formula, space group, theory, remark, result
LaGaV2O8, P-3m1, r2SCAN, -, r2SCAN-calculated gap in the absence of spin-orbit effects 3.69 eV
Ti4Cu3Zn2, C2/m, r2SCAN, "metallic, and in good metals electrons carry most of the heat", K/μ 2.59; longitudinal sound velocity vL 5.37 km/s; transverse acoustic velocity 2.71 km/s; mean acoustic wave velocity 3.04 km/s; Debye temperature θD 372 K; glass limit of κ_lat 1.0 W/m-K
Y2NiAl3, P63/mmc, r2SCAN, -, distance between the nearest nickel and aluminum atoms 2.65 Å; distance between the nearest yttrium and aluminum atoms 3.13 Å
NiFeTeO6, P42nm, HSE06, -, calculated band-gap energy 1.4 eV